Task: estimate the LAK on r2SCAN geometries result for an O atom (bonded to 1 In, 1 Ga and 1 Zn; 2.98 Å from the defect) at an O vacancy holding one H (charge -1; as H on metal; the missing O was bonded to 2 In, 1 Ga and 1 Zn; nearest metals Zn at 1.8 Å, Ga at 1.9 Å, In at 2.0 Å, In at 2.6 Å and In at 3.8 Å) in low-density amorphous InGaZnO<sub>4</sub> (5.24 g/cm³) (remark: such values missed their lab check; a learned potential made the glass; it may ionize in a larger cell; metals trap two of the electrons, and in HSE06 such forms are almost never as stable as charge +1).
Answer: oxygen-17 quadrupolar coupling C_Q 4.34 MHz